First-principles data

Al-site Zn (ZnAl) in 2H-aluminum nitride (direction-averaged, q = -1, n_def = 1e20 cm⁻³, carrier-phonon scattering not included) was studied in PBEsol (partly with r2SCAN force constants) + T-matrix and Boltzmann transport (remark: the same calculation in r2SCAN missed its lab check on dopants that give free carriers), where its lattice thermal conductivity at 300 K (with only the defect's mass change) equals 185 W/(m K).
Within CCSD(T)//ωB97X-D3(BJ), dissociative electron attachment to gas-phase TiCl₂(NH₃) yielding TiCl(NH₃)⁻ + Cl (remark: not checked against measurements) is found to have a thermochemical threshold energy at 0 K of 4.55 eV.
Within LAK with a full core hole on r2SCAN geometries, an O atom (neighbours Zn at 1.90 Å (which has 4 O), Zn at 2.04 Å (4 O), In at 2.11 Å (6 O), In at 2.21 Å (6 O)) in amorphous In-Zn oxide (In:Zn = 1:1) (defect-free, quenched sample 1, 1 eV broadening, energy scale calibrated to ZnO's measured peak) (remark: such values missed their lab check; a learned potential made the glass) is found to have an onset of the O K-edge absorption (where the cross-section reaches 0.25 Mb) of 531.77 eV, a centroid of the O K-edge absorption (over 528 to 548 eV) of 538.61 eV, a peak energy of the O K-edge absorption (1st of 2 peaks) of 535.3 eV and a peak energy of the O K-edge absorption (2nd of 2 peaks) of 538.3 eV.
Within optB88-vdW//rev-vdW-DF2, bond cleavage in CHNH* yielding CNH* + H* on ε-TaN(101̄1) terminated by N atoms (remark: not checked against measurements) is found to have a reaction energy (each species adsorbed separately) of 0.23 eV.
Within B2GP-PLYP-D3(BJ)//ωB97X-D3(BJ), gaseous NiF(OH) (name: fluoro(hydroxo)nickel) (remark: not checked against measurements) is found to have an adiabatic ionization energy of 11.33 eV.
Hacac* → acac* + H* on the Co(0001) surface (Hacac: acetylacetone (enol), acac: acetylacetonate) was studied in optB88-vdW//rev-vdW-DF2 (remark: the same calculation in rev-vdW-DF2 missed its lab check), where its activation barrier from the adsorbed reactant equals 0.74 eV and its energy of the transition state relative to the gas-phase reactant equals -0.39 eV.
the gas-phase protolysis InF3 + HCOOH → In(HCOO)F2 + HF was studied in ωB97X-D3(BJ), where its reaction entropy at 298 K and 1 bar equals -26.8 J/(mol K) and its zero-point contribution to the reaction enthalpy equals -5.7 kJ/mol.
Within r2SCAN+rVV10, one NO molecule in hydrogenated amorphous silicon carbonitride (SiCN:H) with 21% H (modelled as Si46N32C26H28) (at one cell's lowest site, centred 2.27 Å from the nearest atom of the undisturbed glass, closest contact N to H 2.18 Å, at rest) (remark: the glass is a bond-switching model; the search can miss sites where the gas takes an electron or reacts; for the intact gas, which may also react with the glass; the gas is partly an ion, which semilocal DFT favours; another electronic state may be lower) is found to have a Bader charge of the molecule of -0.43 e, a share of the free molecule's spin that stays on it of 1.39, a bond length in the molecule of 1.210 Å, a largest displacement of an atom of the glass of 0.22 Å and a strain energy of the glass of 0.15 eV.
Within PBEsol on HSE06 geometries, B on Si's site next to a vacancy of Si in diamond cubic Si (Fd-3m) (charge -1, spin 1, about C3v symmetry, nucleus: Si with 3 Si at 2.36 to 2.37 Å, with the most spin, mean of 3 alike) is found to have a net spin on the atom (in its Voronoi cell) of 0.317 electrons.
Fe on W's site in 2H-WS2 (P63/mmc) was studied in hybrid DFT (HSE06) (remark: less sure for a partly filled d or f shell; a charge may not be stable; this method missed its lab check), where its transition level above valence band (-2/-4) equals 1.49 eV and its transition level below conduction band (-2/-4) equals 0.10 eV.
Within ωB97M-V/SMD//B3LYP-D4 with 12 explicit outer waters plus a DLPNO-CCSD(T) correction found without them, the aqueous half-reaction [Au(OH)2(H2O)2]⁺ + 2 H⁺ + 2 e⁻ ⇌ [Au(H2O)2]⁺ + 2 H2O (remark: the method's mean absolute error on like measurements is 0.09 V) is found to have a standard reduction potential vs SHE of 1.26 V.
wurtzite GaN ((0001) film at -2% biaxial strain, uniform polarization reversal through the layered hexagonal structure) was studied in DFT (LDA) (remark: not checked against measurements), where its switching barrier equals 710.8 meV per formula unit.
substitutional defect (NH₃)_S in an unsupported 2H-MoS₂ monolayer was studied in r2SCAN+rVV10 (remark: the same atoms are lower as another defect; such values missed their lab check), where its transition level above valence band (+1/0) equals 0.28 eV, its transition level below conduction band (+1/0) equals 1.49 eV, its transition level relative to the vacuum level (+1/0) equals -5.88 eV, its transition level above valence band (0/-1) equals 1.64 eV, its transition level below conduction band (0/-1) equals 0.13 eV and its transition level relative to the vacuum level (0/-1) equals -4.52 eV.
breakdown of CH₃C(C)CHC(C)CH₃ already adsorbed on ruthenium (0001) into CH₃C(C)CHCCH₃* and adsorbed C was studied in optB88-vdW//rev-vdW-DF2 (remark: not checked against measurements), where its reaction energy (each species adsorbed separately) equals 0.56 eV.
W-site B (BW) in 2H-tungsten diselenide was studied in hybrid DFT (HSE06), where its distance from the B atom to its nearest neighbour, Se (charge 0) equals 2.03 Å, its displacement of the B atom from the lattice site (charge 0) equals 0.90 Å, its distance from the B atom to its nearest neighbour, Se (charge -1) equals 2.04 Å, its displacement of the B atom from the lattice site (charge -1) equals 0.87 Å, its distance from the B atom to its nearest neighbour, Se (charge -2) equals 2.02 Å and its displacement of the B atom from the lattice site (charge -2) equals 0.84 Å.
A foreign Si atom on the (111) crystal face of copper (No. 225) (surface: vicinal (332) (unreconstructed), step: B (close-packed, triangular microfacet), terrace width: 11.7 Å, line density: 1 Si/7.6 Å of step, site: substitutional Si_Cu (top layer, step foot)) was studied in DFT (PBEsol) (remark: converged only to about 0.04 eV), where its change in the work function from the clean surface's equals 0.06 eV.